Simulation summary

Within DFT-r2SCAN, Zr₈Co₂FeNi in P422 (remark: without LO-TO splitting) is found to have a highest optical phonon frequency at Γ of 246 cm-1.
Within DFT-PBEsol, InAg₂Bi in Pmmn (remark: without LO-TO splitting) is found to have a highest optical phonon frequency at Γ of 170 cm-1.